Calculated properties

Within r²SCAN, a neutral Te vacancy in Cd7Se5Te2 (I-4m2) (28-atom cell, from the pure elements) is found to have a formation enthalpy of 2.68 eV.

A neutral O interstitial in O2I (P21/c) (in the oxygen-rich limit, using a cell of 24 atoms) was studied in HSE06+D3(BJ) (remark: doubtful: it includes the strain energy of another functional's geometry), where its formation enthalpy equals 0.47 eV.

Within MACE-MPA-0 (machine-learned potential), a neutral Ga interstitial in YPdGa2Al4 (P4/mmm) (32-atom cell, from the pure elements) is found to have a formation enthalpy of 1.29 eV.

A neutral missing Nb atom (site 3 of 4) in ordered Ta0.25Nb0.75P (P1) (32-atom cell, μ_i = μ_i(pure element)) was studied in r²SCAN, where its formation enthalpy equals 4.79 eV.

Within HSE06, the neutral H interstitial in ordered ScP0.5As0.5 (P4/mmm) (32-atom cell, μ_i = μ_i(pure element)) (remark: doubtful: it includes the strain energy of another functional's geometry) is found to have a formation enthalpy of 0.82 eV.

A neutral Se-on-Sn antisite defect (3-fold site) in Sn2Ge2SeTe3 (R3m) (32-atom cell, μ_i = μ_i(pure element)) was studied in r²SCAN, where its formation enthalpy equals 1.50 eV.

Within SevenNet-l3i5 (machine-learned potential), a neutral missing Fe atom (next to 4 Co and 4 Fe) in Co2Fe3 (I4/mmm) (in the iron-rich limit, using a cell of 25 atoms) is found to have a formation enthalpy of 2.27 eV.

A neutral Ni-on-Ge antisite defect in NiYGe (Pnma) (24-atom cell, μ_i = μ_i(pure element)) was studied in PBEsol, where its formation enthalpy equals 1.84 eV.

A neutral missing N atom (site 2 of 3) in Hf3CN2 (P4/mmm) (48-atom cell, μ_i = μ_i(pure element)) was studied in r2SCAN+SOC (remark: doubtful: it includes the strain energy of another functional's geometry), where its formation enthalpy equals 3.43 eV.

A neutral missing Se atom (next to 2 Cd and 2 Zn) in Zn3HgCd2Se6 (Cm) (36-atom cell, μ_i = μ_i(pure element)) was studied in r2SCAN+SOC (remark: doubtful: it includes the strain energy of another functional's geometry), where its formation enthalpy equals 2.90 eV.

Within HSE06, a neutral Cl interstitial in BeRbCl3 (C2/m) (30-atom cell, μ_i = μ_i(pure element)) is found to have a formation enthalpy of 1.32 eV.

A neutral In vacancy (site 2 of 2) in YScInN3 (C2) (48-atom cell, from the pure elements) was studied in HSE06 (remark: doubtful: it includes the strain energy of another functional's geometry), where its formation enthalpy equals 6.52 eV.

Within HSE06, a neutral missing Sr atom in SnZn4Ag3Sr2 (P-4m2) (30-atom cell, μ_i = μ_i(pure element)) (remark: doubtful: it includes the strain energy of another functional's geometry) is found to have a formation enthalpy of 2.72 eV.

Within BEEF-vdW, a neutral missing Sc atom in AgNiSc2 (P4/mmm) (32-atom cell, μ_i = μ_i(pure element)) (remark: doubtful: it includes the strain energy of another functional's geometry) is found to have a formation enthalpy of 1.32 eV.

A neutral missing La atom in Al4NiLaGe2 (R-3m) (32-atom cell, μ_i = μ_i(pure element)) was studied in PET-OMAD-S (machine-learned potential), where its formation enthalpy equals 3.76 eV.

A neutral missing Te atom (site 3 of 7) in Bi2Sb4S2Te7 (P3m1) (45-atom cell, μ_i = μ_i(pure element)) was studied in r2SCAN+D4 (remark: doubtful: it includes the strain energy of another functional's geometry), where its formation enthalpy equals 1.45 eV.

Within r²SCAN, a neutral Rh vacancy in RhHg2 (P4/mmm) (24-atom cell, Rh-rich) is found to have a formation enthalpy of 0.63 eV.

A neutral Sn-on-Hf antisite (site 1 of 2) in Hf2Sn2S3Se5 (P3m1) (36-atom cell, from the pure elements) was studied in rSCAN (remark: doubtful: it includes the strain energy of another functional's geometry), where its formation enthalpy equals 4.17 eV.

Within PBEsol, a neutral Na vacancy (14-fold site) in Na5CuO2Te (P4/mmm) (36-atom cell, from the pure elements) is found to have a formation enthalpy of 2.30 eV.

Within MACE-MPA-0 (machine-learned potential), a neutral missing Mo atom (site 6 of 6) in Mo14VHf (Cmmm) (32-atom cell, μ_i = μ_i(pure element)) is found to have a formation enthalpy of 2.92 eV.

Within HSE06, the neutral O interstitial in In2Pd3S2 (R-3m) (28-atom cell, μ_i = μ_i(pure element)) (remark: doubtful: it includes the strain energy of another functional's geometry) is found to have a formation enthalpy of 0.02 eV.

A neutral missing S atom (site 2 of 3) in a sheet of ordered PtS0.75Se1.25 (36-atom cell, μ_i = μ_i(pure element)) was studied in rev-vdW-DF2, where its formation enthalpy equals 2.37 eV.

Within r²SCAN, a neutral W-on-Cr antisite defect in Cr4W (I4/m) (in the tungsten-rich limit, using a cell of 25 atoms) is found to have a formation enthalpy of 0.41 eV.

A neutral Ir-on-Hf antisite defect in RhIrHfSc (F-43m) (32-atom cell, μ_i = μ_i(pure element)) was studied in r²SCAN, where its formation enthalpy equals 1.89 eV.

A neutral Pb vacancy in Pb2GeBr6 (P-31m) (27-atom cell, from the pure elements) was studied in r2SCAN+rVV10+SOC (remark: doubtful), where its formation enthalpy equals 2.96 eV.

A neutral La vacancy in MgLa2Ni4Sb3 (P-4m2) (30-atom cell, from the pure elements) was studied in PBEsol, where its formation enthalpy equals 3.94 eV.

A neutral missing Lu atom in NiLuLiGe (F-43m) (32-atom cell, μ_i = μ_i(pure element)) was studied in PBEsol (remark: doubtful), where its formation enthalpy equals 0.59 eV.

A neutral Nb vacancy (site 3 of 5) in TaNb14Mo (P4/mmm) (32-atom cell, from the pure elements) was studied in HSE06 (remark: doubtful: it includes the strain energy of another functional's geometry), where its formation enthalpy equals 2.91 eV.

A neutral Au vacancy (site 3 of 3) in PdAu5In2 (Pbam) (32-atom cell, from the pure elements) was studied in r²SCAN, where its formation enthalpy equals 0.19 eV.

A neutral O interstitial in Ta3Si2 (P4/mbm) (30-atom cell, Si-rich) was studied in SevenNet-l3i5 (machine-learned potential), where its formation enthalpy equals -1.62 eV.

A neutral missing S atom (site 1 of 5) in Pt2Sn2S7Te (Cm) (24-atom cell, μ_i = μ_i(pure element)) was studied in PBEsol, where its formation enthalpy equals 1.66 eV.

Within LDA, a neutral Te-on-As antisite defect in Sc8As3Te4S (R-3m) (32-atom cell, μ_i = μ_i(pure element)) (remark: doubtful: it includes the strain energy of another functional's geometry) is found to have a formation enthalpy of 0.48 eV.